Simulation summary

* NbN (I41md), neutral H interstitial, 36-atom cell, N-rich: DFT-r2SCAN (remark: doubtful: it includes the strain energy of another functional's geometry) defect formation energy 1.39 eV
* Cu2InGaO4 (P-3m1), neutral In vacancy, 32-atom cell, from the pure elements: DFT-PBEsol defect formation energy 5.59 eV
* tetragonal Cd2SiGeAs4 (I-4), neutral germanium vacancy, 32-site supercell, all Δμ = 0 relative to the elemental phases: PET-OMat-S (machine-learned potential) defect formation energy 2.53 eV
* hexagonal TaMoS2Se2 (P-6m2), neutral selenium vacancy, 24-site supercell, all Δμ = 0 relative to the elemental phases: PET-OMAD-S (machine-learned potential) (remark: doubtful: it includes the strain energy of another functional's geometry) defect formation energy 2.55 eV